| compound | space group | case | method | remark | result |
|---|---|---|---|---|---|
| a single Ag adatom at an A step (with a square microfacet) of Ag(111) | - | - | transition-state theory on r2SCAN+rVV10 | this method missed its lab check on barriers; only a scale, as the barrier is under 3 kT | adatom jump rate per path on the terrace at 25 °C 1e+11 s⁻¹; adatom jump rate per path on the terrace at 100 °C 1.7e+11 s⁻¹; adatom jump rate per path on the terrace at 250 °C 3.1e+11 s⁻¹; adatom jump rate per path on the terrace at 400 °C 4.2e+11 s⁻¹ |
| amorphous phase of SiO$_{2}$ | - | reaction Si-O + CH3OH → Si-OCH3 + H-O of one molecule with one Si-O bond, attack at the Si of one SiO4 unit, 1.62 Å bond picked for low final-state energy, leaving O shared by 2 Si with a bridging angle of 143° | transition-state theory on r2SCAN+rVV10 | not checked against measurements; a learned potential made the glass; may be several orders of magnitude too high; no tunnelling or back reaction | log₁₀ of the elementary-step rate constant in s⁻¹ once the molecule has reached the bond, at 25 °C -3.5; base-10 logarithm of the per-bond reaction rate in s⁻¹ under equilibrium with the gas phase (p = 1 bar, T = 25 °C) -5.2 |
| monoclinic HfO2 | P21/c | W on Hf's site next to interstitial H, in its lowest form at each charge | DFT-r2SCAN | not checked against measurements | V$_{rel}$ (q = +1, E$_{F}$ = VBM) -1.6 Å³; relaxation volume at charge +1, Fermi level at the bottom of the conduction band -0.8 Å³ |
| amorphous mixed oxide of indium, gallium and zinc in the atomic proportions 1:1:2 | - | Zn atom (bonded to 4 O; 3.91 Å from the defect) at an O vacancy holding two H (charge 0; as two H on metals; the missing O was bonded to 2 In and 2 Zn; nearest metals Zn at 2.1 Å, Zn at 2.2 Å, In at 2.2 Å, In at 2.5 Å and Zn at 3.5 Å) | DFT-r2SCAN | such values missed their lab check; a learned potential made the glass | zinc-67 quadrupolar coupling C_Q -11.6 MHz; EFG tensor asymmetry 0.87 |
| adsorbed RuCl4 on Al-terminated RuAl(100) | - | - | detailed balance with unit sticking on RPBE//rev-vdW-DF2 | the same calculation in rev-vdW-DF2 missed its lab check on binding energies | log10 k$_{des}$(200 °C) in s⁻¹ -39.6; log10 k$_{des}$(300 °C) in s⁻¹ -29.6; log10 k$_{des}$(400 °C) in s⁻¹ -22.6 |
| Si | - | migration of the $\mathrm{In_{Si}}$–$\mathrm{V_{Si}}$ pair, path: the lowest for long-range travel, charge 0 | DFT-PBEsol | the same calculation in r2SCAN missed its lab check | minimum eigenvalue of ΔP$_{ij}$ = P$_{ij}$(saddle) − ⟨P$_{ij}$(ground state)⟩, averaged over orientations, P being the elastic dipole tensor (positive for expansion) -8.0 eV; middle principal value of the elastic dipole difference between the transition state and the orientational average of the ground state, positive for expansion -0.9 eV; max. principal value of the migration dipole tensor, transition state minus orientational average of the ground state (> 0 for expansion) 7.1 eV |
| 4H-CSi | - | carbon-site vacancy next to an arsenic-for-silicon substitution, on the hexagonal C and hexagonal Si sites, net moment 1 μB at charge +2 and 0 μB at charge +1 | HISS | such barriers missed their lab check, and real ones can be far lower | Marcus electron-capture barrier, q = +2 2.01 eV; height of the crossing point above the initial-state minimum in the configuration coordinate diagram, hole capture at q = +1 0.29 eV; Marcus barrier for hole capture in charge state +1 0.25 eV |
| non-crystalline Ga-Zn oxide of metal composition Ga:Zn = 2:1 | - | Zn atom (with a share of the trapped electrons; neighbours O at 1.83 and 2.14 Å; nearest metal Ga at 2.35 Å; 1.29 Å from the defect) at an O vacancy (charge 0; the missing O was bonded to 1 Ga and 2 Zn; nearest metals Zn at 1.3 Å, Ga at 1.8 Å, Zn at 2.8 Å, Ga at 3.0 Å and Zn at 3.1 Å) | DFT-r2SCAN | not checked against measurements; a learned potential made the glass; includes a lasting rearrangement of the glass; with the core hole its sign may differ | initial-state chemical shift of the Zn 1s binding energy from its mean in the defect-free film 0.93 eV; ΔE$_{B}$(Zn 1s, initial state) with respect to the same site in the defect-free cell 0.95 eV |
| the gas-phase ion-pair formation e⁻ + GaMe2(O2CH) → GaMe(O2CH)⁺ + CH3⁻ + e⁻ | - | - | PBE0-D3(BJ)//ωB97X-D3(BJ) | not checked against measurements | thermochemical threshold E$_{th}$(0 K) 10.00 eV |
| H$_{3}$PO$_{4}$ attack on a Si(OH)F$_{2}$-OSiH$_{3}$ cluster representing SiO$_{2}$ with Si–O bond rupture in aqueous medium | - | associative attack at 1 molar etchant, with 3 more water molecules included explicitly | ωB97M-V/C-PCM//B3LYP-D4 | this method missed its lab check | ΔG of the reactant complex vs. separated reactants (25 °C) 11.3 kJ/mol; free energy of the Si–O bond-forming transition state TS1 relative to the isolated reactants at 25 °C 33.6 kJ/mol; G$_{rel}$ of the 1st intermediate (adduct, T = 25 °C, referenced to separated reactants) 31.9 kJ/mol; free energy of intermediate 2 (an adduct) with respect to the isolated reactants at 25 °C 51.8 kJ/mol; free energy at 25 °C of the third activated complex (cleavage of the Si-O bond) with the separated reactants taken as zero 52.4 kJ/mol; ΔG$_{PC}$ relative to isolated reactants (T = 25 °C) 54.3 kJ/mol |
| solid Hf(C5H5)2(CH3Se)2 (CH3Se has SMILES C[Se-]) | - | molecular crystal, space group P41212, 4 formula units per primitive cell | PBE0-D4//rev-vdW-DF2 | the same calculation in rev-vdW-DF2 missed its lab check on differences between like compounds; melting and decomposition are ignored; this method overstates metal-organics' vapor pressures, on average over tenfold | base-10 logarithm of the vapor pressure in Pa at 25 °C -3.6; base-10 logarithm of the vapor pressure in Pa at 150 °C 2.1; base-10 logarithm of the vapor pressure in Pa at 200 °C 3.5; base-10 logarithm of the vapor pressure in Pa at 250 °C 4.7; sublimation temperature at 1 Torr vapor pressure 424 K |
| N$_{2}$H$_{4}$* → 2 NH$_{2}$* on NH-precovered Ru(0001) (9.8 NH/nm²) | - | periodic surface cell of 1.02 square nanometres | harmonic transition-state theory on rev-vdW-DF2 | this method missed its lab check on clean surfaces' barriers; the layer rearranges into a higher form than its reference, and a lower one may exist; the barrier may be too high, as the path starts above the reactants' lowest state | 200 °C forward rate constant, log10(k/s⁻¹) 7.6; 300 °C forward rate constant, log10(k/s⁻¹) 8.5; 400 °C forward rate constant, log10(k/s⁻¹) 9.1; log10(k$_{rev}$/s⁻¹) at 300 °C, per site at unit coverages -0.8 |
| monoclinic GaInO$_{4}$Zn | P2/m, #10 | lithium-for-zinc substitution next to a fluorine-for-oxygen substitution, Ga and Zn ordered in rows, charge 0, on the O site with 1 Zn at 1.98 Å and 3 In at 2.15 to 2.17 Å, atom: F with 1 Li at 2.10 Å and 3 In at 2.27 to 2.29 Å, part of the defect | PBEsol ΔSCF on r2SCAN geometries | such values missed their lab check, which had only other elements | F 1s XPS chemical shift vs. F on the O site (q = +1) -0.53 eV |
| Au2Bi | Fd-3m | r2SCAN structure | LAK + Boltzmann transport with a constant mean free path | the same calculation in r2SCAN missed its lab check | weak-field ordinary Hall coefficient at 295 K 0.429 ×10⁻¹⁰ m³/C |
| *HCO → *CO + *H on Mo$_{3}$Si(110) (Si-terminated) | - | - | harmonic transition-state theory on r2SCAN+rVV10//rev-vdW-DF2 | the same calculation in rev-vdW-DF2 missed its lab check on barriers; the saddle is mainly another motion than the bond's breaking | 200 °C forward rate constant, log10(k/s⁻¹) 8.5; 300 °C forward rate constant, log10(k/s⁻¹) 9.5; 400 °C forward rate constant, log10(k/s⁻¹) 10.2; log10(k$_{rev}$/s⁻¹) at 300 °C, per site at unit coverages 2.8 |
| orthorhombic Ni$_{2}$Si | Pnma, #62 | one O atom captured by the Ni monovacancy, energetically preferred Ni site, O adjacent to 2 Si and 2 Ni, includes forming the vacancy, O$_{2}$ gas as the oxygen source, removed atom going to pure nickel | PBEsol on rescaled r2SCAN geometries | not checked against measurements | solution energy E$_{sol}$ excluding zero-point energy 0.36 eV; energy of dissolution (r2SCAN ZPVE included) 0.39 eV |